| compound | space group | case | functional | remark | result |
|---|---|---|---|---|---|
| amorphous In-Ga mixed oxide with a molar In-to-Ga ratio of 1:2 | - | In atom (bonded to 5 O at 2.04 to 2.34 Å), defect-free, quenched sample 7 | LAK on r2SCAN geometries | such values missed their lab check, which had only other elements; a learned potential made the glass | ¹¹⁵In quadrupolar coupling constant C_Q -284 MHz |
| initially adsorbate-free Cu(100) slab with Cl added at an areal density of 7.9 nm⁻² | - | recoil ejection of Cu from the surface, kick along the outward normal to the Cu atom, which has 8 Cu-Cu and 2 Cu-Cl bonds to the surface and lies 1.66 Å below the highest atom, 1.01 nm² cell at 0 K | r2SCAN molecular dynamics | this method missed its lab check on differences between elements' cohesive energies; the fragment may still share charge with the slab where its flight was stopped; it passes close to another atom; from the kinematics of one elastic head-on hit from behind, so not a sputtering threshold | minimum He ion energy needed to transfer the threshold recoil energy 27.7 eV; minimum Ne ion energy needed to transfer the threshold recoil energy 8.43 eV; minimum Ar ion energy needed to transfer the threshold recoil energy 6.51 eV; minimum Kr ion energy needed to transfer the threshold recoil energy 6.29 eV; minimum Xe ion energy needed to transfer the threshold recoil energy 7.02 eV; incident e⁻ energy at the onset of ejection by direct momentum transfer 155 keV |
| the gas-phase ligand exchange Ni(EtCp)2 + AlCl3 → Ni(EtCp)Cl + Al(EtCp)Cl2 | - | - | PW6B95-D3(BJ)//ωB97X-D3(BJ) | not checked against measurements | ΔH of reaction at 298 K 44.4 kJ/mol |
| the gas-phase dissociative ionization e⁻ + Cu(acac)(C2Me2) → Cu(C2Me2)⁺ + acac + 2 e⁻ | - | C2Me2: 2-butyne, acac: acetylacetonato | ωB97M-V//ωB97X-D3(BJ) | not checked against measurements | thermochemical threshold at 0 K 10.13 eV |
| amorphous SiO2 with 4.1 OH per nm² | - | band of the antisymmetric Si-O stretch of O bonded to two Si (one mode per cell) at the reacting site before the step O-H* + O-Si(nPr)Cl2* → (O)2Si(nPr)Cl* + HCl (earlier: Si(nPr)Cl3 binds at O-H and loses Cl as HCl), 1.5 nm² cell | r2SCAN+rVV10 | such values missed their lab check in r2SCAN+rVV10; one small patch, and a learned potential made the glass | harmonic frequency ω 1113 cm-1; ω_harm (D in place of H) 1111 cm-1 |
| oxygen vacancy in 2:1:3 amorphous In-Ga-Zn oxide (In:Ga:Zn cation ratio) | - | - | HSE06 (relaxed in HSE06) | a learned potential made the glass; not checked against measurements | standard deviation over sites of the lowest single-hop vacancy migration barrier, charge +2 0.34 eV |
| O adatom on Rh(100) | - | - | rev-vdW-DF2 | - | q_ads (Bader) -0.81 e; adsorption-induced work function change at a coverage of one adsorbate per 1.16 nm² 0.07 eV; top harmonic vibrational frequency of the adsorbed species 381 cm-1 |
| polar α-In2Se3-type monolayer Ga2Te3 covered with a monolayer of GaS | - | 2×2 on √3×√3 cells, rotated by 30°, the polar layer strained to fit, the polar layer's dipole away from GaS, which lies on its sixfold side | r2SCAN+rVV10 | not checked against measurements | valence band maximum relative to the vacuum above (at 0.47 of the way from Γ to K in the supercell's folded zone) -5.420 eV; wavefunction weight on layer 1 from the bottom at the valence band edge Ev 100 %; wavefunction weight on layer 2 from the bottom at the valence band edge Ev 0.00 %; conduction band edge at M in the supercell's folded zone, relative to the vacuum above -4.966 eV; layer-resolved CBM weight (layer 1, numbered bottom to top) 99 %; layer-resolved CBM weight (layer 2, numbered bottom to top) 1 % |
| gaseous Zr(OMe)4(NCMe)⁻ | - | doublet, rearranged, anion of: (acetonitrile)tetramethoxozirconium | ωB97X-D3(BJ) | - | zero point energy (ZPE) 5.716 eV |
| dissociation of adsorbed SiHCl3 into adsorbed SiCl3 and adsorbed H on the Si-terminated (011) surface of PtSi (b < a < c setting) precovered with 15.8 Si per nm² | - | 1.58 nm² cell | optB88-vdW//rev-vdW-DF2 | the same calculation in rev-vdW-DF2 missed its lab check on clean surfaces' barriers; the saddle has no imaginary mode on a rigid slab; the search may have missed a lower arrangement of the layer; the clean surface was searched harder than the layer; it binds differently on the clean surface | difference in gas-referenced transition-state energy between the covered and clean surfaces (covered − clean) 0.29 eV |
| amorphous multicomponent oxide with In, Ga and Zn cations in a mole ratio of 3:1:1 | - | O atom (bonded to 3 In and 1 Zn at 2.03 to 2.22 Å), defect-free, quenched sample 8 | LAK on r2SCAN geometries | such values missed their lab check; a learned potential made the glass | ¹⁷O C_Q 2.17 MHz |
| diffusion of the O interstitial or interstitialcy along the (11-22) twin boundary in WC-type TaN | - | - | GGA-PBEsol | not checked against measurements | migration barrier along [1-100] 2.44 eV; migration barrier along [11-2-3] 0.40 eV; lowest activation energy for migration along the boundary minus that in the bulk -3.20 eV; migration barrier in the easiest direction minus the bulk's, plus the segregation energy -7.09 eV |
| zinc blende ZnS | - | Co_Zn center, net spin 3 μB at charge 0 and 2 μB at charge -1 | r²SCAN | such barriers missed their lab check, and real ones can be far lower | classical thermal barrier for electron capture from the 1D configuration-coordinate model, starting charge state 0 0.03 eV; activation barrier for capture of an electron at charge 0, Marcus model 0.02 eV |
| C adatom on Pd(100) | - | - | transition-state theory on r2SCAN+rVV10 with PBEsol's prefactor | this method missed its lab check on barriers; the saddle lies beneath the surface; the slab's magnetism may be an artefact | rate constant k_hop(25 °C) per path, easiest direction 5.8e-07 s⁻¹; rate constant k_hop(100 °C) per path, easiest direction 0.0042 s⁻¹; rate constant k_hop(250 °C) per path, easiest direction 100 s⁻¹; rate constant k_hop(400 °C) per path, easiest direction 28000 s⁻¹ |
| m-HfO2 | - | Ba_Hf-H_i, net spin 1 μB at charge -2 and 0 μB at charge -3 | DD-r2SCAN | one charge is never the lowest (negative U); such values missed their lab check | emission bandwidth at 0 K for electron capture by a center of charge -2 0.67 eV |
| alpha-Al2O3 | R-3c | Hg on Al's site, net spin 1 μB at charge 0 and 0 μB at charge -1 | DD-r2SCAN | such values missed their lab check | vertical luminescence energy for conduction-band electron capture, initial defect charge 0 6.12 eV; vertical defect-to-conduction-band transition energy, initial charge -1 8.72 eV; Eem for hole capture at q = -1 (vertical, if radiative) 1.43 eV; vertical photoionisation energy for hole release from charge state 0 4.03 eV |